PBE0-D3(BJ) on r²SCAN+rVV10 geometries gives the reaction P-O + H2S → P-SH + H-O of one molecule with one P-O bond in phosphosilicate glass with one P to eight Si (modelled as Si32P4O74) (at one 1.58 Å bond picked as typical, with the attacked P bonded to 4 O, and the leaving O to 2 P at an angle of 132° to the bond) (remark: not checked against measurements; the glass is a bond-switching model) an insertion energy of the intact molecule from the gas phase to a site beside the bond in the empty glass of 0.28 eV.

r2SCAN gives an O atom (bonded to 2 In, 1 Ga and 1 Zn; 3.82 Å from the defect) at interstitial H (charge -1; as a hydroxyl; nearest metals Ga at 2.3 Å, Ga at 2.4 Å, In at 2.7 Å, In at 2.8 Å and In at 3.0 Å) in amorphous indium gallium zinc oxide with an atomic ratio of In:Ga:Zn = 2:3:1 (remark: not checked against measurements; a learned potential made the glass; metals trap two of the electrons, and in HSE06 such forms are almost never as stable as charge +1; includes a lasting rearrangement of the glass; without the cell's charged background, about 0.2 eV higher per unit of positive charge; with the core hole its sign may differ) an initial-state O 1s core-level binding energy shift relative to the O average in the defect-free film of 0.22 eV and an O 1s binding energy shift in the initial-state approximation, relative to the same atom without the defect of 0.31 eV.